Computed values

When HfSe2 under SnSSe (Se-Sn-S from the bottom), AbC BaC-stacked bilayer (stacking notation starts at the bottom, capitals mark anions, common in-plane lattice imposed on the layers) is calculated with HSE06 on r2SCAN+rVV10 geometries (remark: not checked against measurements), the computed VBM–CBM gap is 1.13 eV.
We ran r2SCAN ΔSCF on r2SCAN+rVV10 geometries on a Si atom (in H4Si2; bonded to 2 H and Si, and to O of the surface; one of 2 alike) of reacted Si2H6 (split into H4Si2 (on O and Zn) and 2 × H (on Zn)) on clean wurtzite ZnO(10-10) (adsorbate coverage of 0.75 per nm²) (remark: not checked against measurements; other products may be lower) and found that its Si 2p3/2 BE shift (reference: Si attached to Si and 3 H in Si2H6 vapor) is -0.16 eV, its initial-state Si 2p3/2 binding energy shift with respect to Si bound to 3 H and another Si in gaseous Si2H6 is 1.45 eV and its final-state contribution to the Si 2p3/2 core-level shift relative to Si bonded to 3 H and Si in gas-phase Si2H6 is -1.61 eV.